Computed values

compound, system, theory, remark, result
gas-phase reaction Ru(TMM)(CO)₂ + GeH₄ → RuH(GeH₃)(TMM)(CO)₂, tmm: trimethylenemethane, ωB97X-D3(BJ), "a species has a lower, rearranged form; the bond is only partly broken in the product", "Ge-H distance (broken bond, in the product) 1.80 Å; Ge-H Mayer bond order (broken bond, in the product) 0.39; Ru-Ge distance (new bond in the product) 2.54 Å; Ru-Ge Mayer bond order (new bond in the product) 0.58; Ru-H distance (new bond in the product) 1.65 Å; Ru-H Mayer bond order (new bond in the product) 0.52"
oxidative addition reaction Pt(CH₂CHCH₂)₂ + GeH₄ → PtH(CH₂CHCH₂)₂(GeH₃) in the gas phase, -, ωB97X-D3(BJ), -, "Ge-H distance (broken bond, in the product) 2.56 Å; Ge-H Mayer bond order (broken bond, in the product) 0.11; Pt-Ge distance (new bond in the product) 2.41 Å; Pt-Ge Mayer bond order (new bond in the product) 0.82; Pt-H distance (new bond in the product) 1.58 Å; Pt-H Mayer bond order (new bond in the product) 0.79"
oxidative addition reaction Rh(CH₂CHCH₂)(CO)₂ + GeH₄ → RhH(CH₂CHCH₂)(GeH₃)(CO)₂ in the gas phase, -, ωB97X-D3(BJ), "a species has a lower, rearranged form", "Ge-H distance (broken bond, in the product) 2.45 Å; Ge-H Mayer bond order (broken bond, in the product) 0.08; Rh-Ge distance (new bond in the product) 2.42 Å; Rh-Ge Mayer bond order (new bond in the product) 0.80; Rh-H distance (new bond in the product) 1.58 Å; Rh-H Mayer bond order (new bond in the product) 0.80"